Simulation summary

When the manganese-oxygen pair (Mn_Ga–O_N) in hexagonal gallium mononitride (charge +1, spin 2, about Cs symmetry, nucleus: Ga with 4 N at 1.93 to 1.95 Å, 3.23 Å from the atom with the most spin, mean of 2 alike) is calculated with PBEsol on HSE06 geometries, the nuclear quadrupole coupling constant (NQCC) of gallium-69 is -3.88 MHz and the site spin magnetisation (Voronoi-cell integration) is 0.017 electrons.
When the iron-germanium pair (Fe_Ga–Ge_Ga) in beta-gallium sesquioxide [C2/m, monoclinic] (charge 0, spin 2, on the Ga site with 4 O at a mean 1.84 Å and the Ga site with 6 O at a mean 2.00 Å, about C1 symmetry, nucleus: Ga with 4 O at 1.81 to 1.86 Å, 3.36 Å from the atom with the most spin) is calculated with DD-PBE0 on HSE06 geometries, the nuclear quadrupole coupling constant (NQCC) of gallium-69 is 18.3 MHz and the site spin magnetisation (Voronoi-cell integration) is 0.005 electrons.